At the r2SCAN level, ScSbO4 [Cmmm] (+1.6% uniaxial strain along [010]) shows a maximum distance from Sb to its first-shell neighbors of 2.033 angstrom and a mean ε_trans of -0.160 %.